{"formula": "GdBi3Fe4O12", "sg": "No. 6", "xc": "PBE+U", "a-axis length [Å]": 5.461, "cell parameter along the b axis [Å]": 7.836, "c lattice constant [Å]": 5.708, "lattice angle β of the conventional cell [degrees]": 90.10}
{"formula": "Co2ZrSi2", "sg": "No. 139", "case": "ε_[110] = -1.5%, uniaxial", "xc": "PBEsol", "a-axis length [Å]": 3.680, "c lattice constant [Å]": 9.631, "calculated density [g/cm^3]": 6.755, "mean nearest-neighbour (NN) spacing [Å]": 2.340, "minimum distance from Co to its nearest neighbors [Å]": 2.216, "maximum first-shell bond length around cobalt [Å]": 2.216}